Simulation summary

Task: estimate the LDA on r2SCAN+rVV10 geometries result for an unsupported 5-cation-layer Hf₀.₅Zr₀.₅O₂ (1̄11) slab cleaved from the monoclinic P21/c phase (Hf/Zr in alternate layers, double-sided adsorption, 1 H₂O per side, cell area 44 Å²) (remark: not checked against measurements).
Answer: energy measured from the monoclinic (P21/c) bulk and a reservoir of free H₂O at 0 K 186.4 meV per cation

Task: estimate the PBEsol on r2SCAN+rVV10 geometries result for an unsupported 8-cation-layer (110) slab cleaved from ferroelectric o-ZrO₂ (Pca21) (polar axis ∥ c, double-sided H₂O adsorption at 2 per 37 Å² per face) (remark: not checked against measurements).
Answer: energy measured from the monoclinic (P21/c) bulk and a reservoir of free H₂O at 0 K 72.8 meV per cation and parent-crystal ΔE vs. bulk monoclinic (P21/c) 52.3 meV per cation

Q: What does HSE06 on r2SCAN+rVV10 geometries give for an unsupported 6-cation-layer (010) slab cleaved from ferroelectric o-HfO₂ (Pca21) (polar axis ∥ c, double-sided H₂O adsorption at 3 per 26 Å² per face) (remark: not checked against measurements)?
A: The energy measured from the monoclinic (P21/c) bulk and a reservoir of free H₂O at 0 K is -21.0 meV per cation and the parent-crystal ΔE vs. bulk monoclinic (P21/c) is 72.4 meV per cation.